Calculated properties

According to r2SCAN, HfPd2Au [I4/mmm] has a density of states N(E) averaged over approximately EF ± 0.2 eV of 0.295 states/eV per atom and an average Fermi velocity of 6.543 10⁵ m/s.
At the HSE06 level, VGaCo2 [P4/mmm] shows a density of states N(E) averaged over approximately EF ± 0.2 eV of 0.327 states/eV per atom, a spin polarisation near the Fermi level of 57.90 % and a largest on-site spin moment of 1.446 μB.
According to AM05, ScZrRuCu [F-43m] (on the lattice of ScZrRuIr) has a density of states N(E) averaged over approximately EF ± 0.2 eV of 0.666 states/eV per atom.
At the OFR2 level, TiPdS2 [P-6m2] shows a density of states N(E) averaged over approximately EF ± 0.2 eV of 0.824 states/eV per atom and an average Fermi velocity of 2.496 10⁵ m/s.